DFT results

Calculations on Be<sub>7</sub>LiK<sub>3</sub>F<sub>18</sub> in P-1 with DFT-r2SCAN yield a density of 2.58 g/cm³, an energy above competing phases of 42 meV/atom and a cohesive energy of 4.99 eV/atom.
With r2SCAN+D4, we obtain for LiBr in R-3m a density of 2.84 g/cm³. When LiBr (Fm-3m) is measured, the density is 3.464 g/cm³ (298 K, given as specific gravity).
Calculations on NdZn$_3$As$_3$ in P6$_3$/mmc with DFT-r2SCAN yield a density of 6.09 g/cm³ and an energy above competing phases of -14 meV/atom.
Calculations on MnNi<sub>2</sub>TeO<sub>6</sub> in R3 with r2SCAN+U yield a density of 6.06 g/cm³ and an energy above competing phases of 13 meV/atom.
With DFT-r2SCAN, we obtain for TiTaNb in Fmm2 a density of 10.02 g/cm³, an energy above competing phases of 46 meV/atom, a cohesive energy of 6.32 eV/atom and a states at Fermi level of 1.39 per eV per atom.
Calculations on Fe<sub>4</sub>Cu<sub>3</sub>LuO<sub>12</sub> in Im-3 with r2SCAN+U yield a density of 6.52 g/cm³ and an energy above competing phases of 55 meV/atom.
Calculations on Ti6BeGa2 in P-62m with DFT-r2SCAN yield a density of 5.10 g/cm³, an energy above competing phases of 51 meV/atom, a cohesive energy of 4.47 eV/atom and a states at Fermi level of 1.02 per eV per atom.
Calculations on TaLi<sub>3</sub>S<sub>4</sub> in P-43m with r2SCAN+rVV10 yield a density of 2.54 g/cm³, an energy above competing phases of 101 meV/atom and a cohesive energy of 4.48 eV/atom.
Calculations on Pb2P2Se6 in P21/c with r2SCAN+rVV10 yield a density of 6.06 g/cm³, an energy above competing phases of -112 meV/atom and a cohesive energy of 3.37 eV/atom. Experiment gives it a density of 6.14 g/cm³.
With DFT-r2SCAN, we obtain for IrRh<sub>3</sub>Tm<sub>4</sub>H<sub>6</sub> in Im-3m a density of 11.37 g/cm³ and a states at Fermi level of 0.274 per eV per atom.
With DFT-PBE, we obtain for Au<sub>2</sub>Er<sub>7</sub>Te<sub>2</sub> in Imm2 a density of 10.05 g/cm³, an energy above competing phases of -14 meV/atom and a states at Fermi level of 0.87 per eV per atom.
With r2SCAN+rVV10, we obtain for orthorhombic SrCsCl<sub>3</sub> in Pnma a density of 3.13 g/cm³, an energy above competing phases of 18 meV/atom and a cohesive energy of 4.03 eV/atom.